Computed values

crystal & space group & method & minimum atomic pair distance r$_{min}$ [angstrom] \\
\hline
C-type lutetium disilicate & - & DFT (PBE) & 1.638 \\
ordered In$_{0.5}$Sc$_{0.5}$N & Cm & DFT (PBEsol) & 2.085 \\
FeMoSi$_2$ & P2$_1$ & DFT (PBEsol) & 2.268 \\
Sb2SeTe2 & Cm & DFT (PBE) & 2.782 \\